Calculated properties

Crystal, Symmetry, System, Theory, Surface energy γ [J m⁻²]
ScFeOs2Al2, P-3m1, (0001) surface, DFT (r2SCAN), 2.16
orthorhombic Ca2Cu2Zn(100) surface, Immm, -, DFT (PBEsol), 0.70
Tl6Cd2Br3Cl7, Pm, "(001) surface, another cut", r2SCAN+rVV10, 0.24
Ba2BiV2O7(PO4), P21/c, (10-1) surface, DFT (r2SCAN), 0.48
monoclinic CaRh3As2(11-3) surface, C2/m, -, DFT (r2SCAN), 1.22
rhombohedral Rb2ZnSiH6(01-12) surface, R-3m, -, DFT (r2SCAN), 0.09
orthorhombic MgNiIr5CdB2(110) surface, Cmmm, -, DFT (r2SCAN), 2.16
monoclinic V3AuC2(001) surface, P2/m, -, DFT (r2SCAN), 0.94
orthorhombic Ba2Sc2O5(110) surface, Cmmm, -, DFT (r2SCAN), 0.90
tetragonal KHf2N3(213) surface, I4/mmm, -, DFT (r2SCAN), 1.59
K3GaSb2, Ibam, (141) surface, r2SCAN+rVV10, 0.30
tetragonal MgAlTe2I(105) surface, I-42d, -, r2SCAN+rVV10, 0.48